{"formula": "alpha-quartz SiO2", "case": "Hf(Si)-Hf(Si), most stable geometry for each charge state", "xc": "r²SCAN", "remark": "the pair may not be bound; depends on the cell's size; one charge would lose its carrier to a band; not checked against measurements", "pressure coefficient of the transition level's height above the valence band (+1/0) [meV/GPa]": 132, "pressure coefficient of the transition level's depth below the conduction band (+1/0) [meV/GPa]": -39}
{"formula": "rhombohedral LaAlO3", "sg": "R-3c", "case": "Fe on Al's site, in its lowest form at each charge", "xc": "HSE06", "remark": "rough, as the host's stress is far from linear; not checked against measurements", "pressure coefficient of the transition level's height above the valence band (0/-1) [meV/GPa]": 27, "pressure coefficient of the transition level's depth below the conduction band (0/-1) [meV/GPa]": -36}